First-principles data

formula; space group; system; theory; remark; result
hexagonal intermetallic MgScRu; P-62m, no. 189; -; r2SCAN meta-GGA; -; "density 5.302 g/cm³; mean distance to the nearest neighbour 2.715 Å; lattice constant a 7.403 Å; lattice constant c 3.372 Å; mean distance from the Ru site to its 9 nearest neighbours 2.772 Å"
monoclinic Cu2HgCl2Br2; C2, no. 5; -; Hartree-Fock; -; volume 33.2 Å³ per atom
rhombohedral barium zincate; R-3m, no. 166; -; revPBE0; -; theoretical smallest direct gap 5.435 eV
rhombohedral CaAuAl4Ge2 (calcium gold aluminum germanide); R-3m, no. 166; -; r²SCAN-L; -; density of states within about 0.2 eV of the Fermi level 0.167 states/eV per atom
AlB2-type chromium diboride; -; applied [1-100]–[11-20] shear of +2.25%; HSE06 hybrid DFT; without LO-TO splitting; highest zone-center phonon frequency 948 cm⁻¹
monoclinic InGaSe2I2; Cm, no. 8; biaxially strained by -1.5% in the (010) plane; rVV10; -; volume 32.7 Å³ per atom
cubic intermetallic SrCu4Ag; F-43m, no. 216; -; optB88-vdW; -; density of states within about 0.2 eV of the Fermi level 0.577 states/eV per atom
half-Heusler TiPtGe; F-43m, no. 216; uniaxial [110] strain of +1.5%; r2SCAN meta-GGA; -; "density 9.907 g/cm³; mean distance to the nearest neighbour 2.572 Å; shortest distance from Ge to its first shell of neighbours 2.573 Å; longest distance from Ge to its first shell of neighbours 2.588 Å; mean transverse strain -0.452 %"
orthorhombic ZnBiI (zinc bismuth iodide); Cmcm, no. 63; uniaxial [001] strain of +0.8%; PBEsol0; doubtful; theoretical band gap 1.02 eV
hexagonal SrPtP (strontium platinum phosphide); P-6m2, no. 187; -; MACE-MPA-0 (machine-learned potential); -; volume 22.1 Å³ per atom
tetragonal intermetallic PtCu2Al; I-4m2, no. 119; -; GGA-PBEsol; -; volume 12.9 Å³ per atom
monoclinic Sr2Ca4TeSe5; C2, no. 5; applied [100]–[010] shear of +2.25%; HSE06 hybrid DFT; -; "mean distance to the nearest neighbour 2.999 Å; shortest distance from Te to its first shell of neighbours 3.074 Å; longest distance from Te to its first shell of neighbours 3.235 Å"